CaAl2Si2-type BaCd2As2 in #164, n-type carriers | HSE06+SOC | maximum PF/τ at 600 K with a Seebeck coefficient of at least 100 μV/K in magnitude: 14 ×10¹⁰ W/(m K² s) | maximum PF/τ at 900 K with a Seebeck coefficient of at least 100 μV/K in magnitude: 27 ×10¹⁰ W/(m K² s)
CaGeSe2 in #11 | r2SCAN+rVV10 shifted to the HSE06 gap | direct contribution to the absorption coefficient at 589 nm: 16 per μm
Ti2NiRuSb2 in I-42d | r2SCAN meta-GGA | polaron mass for holes: 0.92 m_0
La6CoRh2Au in R3 | r2SCAN meta-GGA | magnitude of the Au quadrupole coupling constant: 216 MHz | highest ν_NQR(Au): 108 MHz